Ti8AgPdZn2 [I4/mmm] by HISS -> DOS within ~0.4 eV of E_F 0.385 states/eV per atom